Calculated properties

- alpha-Al2O3 (space group R-3c), C on Al's site next to Si on Al's site, charge -1, C1 symmetry, atom: the defect's Si, with 3 O and 1 C as neighbours: r2SCAN single-atom (Einstein) wavenumber (stiffest axis, with all other atoms held) 753 cm-1, single-atom (Einstein) wavenumber (middle axis, with all other atoms held) 715 cm-1, single-atom (Einstein) wavenumber (softest axis, with all other atoms held) 568 cm-1